Computed values

rhombohedral CrRu2Sn (space group No. 166) / SevenNet-l3i5 (machine-learned potential) / average volume per atom 15.2 Å^3/atom